DFT results

Task: estimate the r2SCAN+D3(BJ)-ATM result for Lu substituting for Sc in a sheet of ScI3 (1 in 8).
Answer: substitution energy -0.41 eV

Task: estimate the WC result for the P(As) defect in monoclinic Sc3AsS2 (C2/m, no. 12) (1 in every 5 substituted) (remark: doubtful: it includes the strain energy of another functional's geometry).
Answer: substitution energy -0.47 eV

Task: estimate the HSE06 result for the Cu(Ni) defect in cubic NiNb3 (Pm-3n, no. 223) (1 in every 8 substituted).
Answer: substitution energy 0.58 eV

Task: estimate the MACE-MPA-0 (machine-learned potential) result for the W(Ti) defect in MAX-phase GaTi2N (1 in every 16 substituted).
Answer: substitution energy 2.15 eV

Task: estimate the r2SCAN result for the S(Cl) defect (1-fold site) in diaboleite (H4Pb2CuO4Cl2) (1 in every 4 substituted).
Answer: substitution energy 2.46 eV

Task: estimate the r2SCAN result for Sb substituting for Nb (site 4 of 4) in ZrTaNb4N6 (P3m1) (1 in 16).
Answer: substitution energy 6.75 eV

Task: estimate the HSE06 result for the Te(Sn) defect in alpha-tin monoxide (P4/nmm, no. 129) (1 in every 16 substituted) (remark: doubtful: it includes the strain energy of another functional's geometry).
Answer: substitution energy 3.37 eV

Q: What does r2SCAN+SOC give for the Zn(Cu) defect in tetragonal Hg2CuBSe4 (I-4, no. 82) (1 in every 5 substituted)?
A: The substitution energy is -0.25 eV.

Q: What does HSE06 give for the P(Se) defect (site 2 of 2) in a sheet of Mo2SSe2Te (1 in every 12 substituted) (remark: doubtful: it includes the strain energy of another functional's geometry)?
A: The substitution energy is 1.53 eV.

Q: What does PET-OMat-S+D3(BJ) (machine-learned potential) give for the Ge(As) defect (next to 4 Al) in trigonal Al3InAs2Sb2 (P3m1, no. 156) (1 in every 8 substituted)?
A: The substitution energy is 0.98 eV.

Task: estimate the GAM result for Ir substituting for Ga in zinc-blende GaN (F-43m) (1 in 16).
Answer: substitution energy 5.39 eV

Q: What does HSE06 give for Pb substituting for Sn (site 1 of 3) in Sn3Ge6Si (Cm) (1 in 9)?
A: The substitution energy is 0.58 eV.

Q: What does PBEsol give for the Te(P) defect (site 2 of 3) in orthorhombic In7P3As3Sb (Imm2, no. 44) (1 in every 6 substituted)?
A: The substitution energy is 0.50 eV.

Q: What does vdW-DF-cx give for the Li(Cu) defect in cubic CuIr7 (Fm-3m, no. 225) (1 in every 4 substituted) (remark: doubtful: it includes the strain energy of another functional's geometry)?
A: The substitution energy is -1.03 eV.

Task: estimate the PBEsol result for the Pb(Cd) defect in chalcopyrite cadmium tin phosphide (1 in every 8 substituted).
Answer: substitution energy 1.55 eV

Task: estimate the LDA result for the Au(Ag) defect (4-fold site) in orthorhombic Al4ZnAg3Sr2 (C222, no. 21) (1 in every 9 substituted) (remark: doubtful: it includes the strain energy of another functional's geometry).
Answer: substitution energy -0.93 eV

Task: estimate the PBEsol result for the Ca(Y) defect (14-fold site) in hexagonal Ir3Y5 (P6_3/mcm, no. 193) (1 in every 20 substituted).
Answer: substitution energy 0.64 eV

Q: What does rVV10 give for the W(Hf) defect in tetragonal Al4ZnNi2Hf (I4/mmm, no. 139) (1 in every 4 substituted) (remark: doubtful: it includes the strain energy of another functional's geometry)?
A: The substitution energy is 1.15 eV.

Task: estimate the r2SCAN+rVV10 result for the Ge(Sb) defect (site 3 of 3) in trigonal Al5InAs3Sb3 (P3m1, no. 156) (1 in every 9 substituted) (remark: doubtful: it includes the strain energy of another functional's geometry).
Answer: substitution energy 0.56 eV

Task: estimate the r2SCAN result for the Se(Te) defect in tetragonal Cu2BeSiTe4 (I-42m, no. 121) (1 in every 16 substituted).
Answer: substitution energy -0.41 eV

Task: estimate the LDA result for the As(Ge) defect (site 1 of 6) in monoclinic Ge11Si (C2, no. 5) (1 in every 44 substituted) (remark: doubtful: it includes the strain energy of another functional's geometry).
Answer: substitution energy 0.33 eV

Task: estimate the AM05 result for Li substituting for Mg in Mg3Ir2CuIn3 (P-62m) (1 in 9) (remark: doubtful: it includes the strain energy of another functional's geometry).
Answer: substitution energy 0.30 eV

Task: estimate the MACE-MPA-0 (machine-learned potential) result for Li substituting for Pd in BaPdAg2Ga4 (R-3m) (1 in 4).
Answer: substitution energy 0.52 eV

Q: What does optB88-vdW give for the Zn(In) defect in trigonal SnInSb (P3m1, no. 156) (1 in every 9 substituted) (remark: doubtful: it includes the strain energy of another functional's geometry)?
A: The substitution energy is 0.30 eV.